{"formula": "reaction Pt(CH3C(O)CHC(CH2)O)* → Pt* + CH3C(O)CHC(CH2)O* on Si-terminated PtSi(011) (axes b < a < c)", "xc": "rev-vdW-DF2", "d(Pt–O) at the transition state for the bond being cleaved [Å]": 2.52, "imaginary frequency of the transition state (magnitude, rigid slab) [cm-1]": 89, "net Bader charge on the adsorbate in the activated complex [e]": -2.17, "zero-point vibrational energy correction to the forward reaction barrier [eV]": -0.01}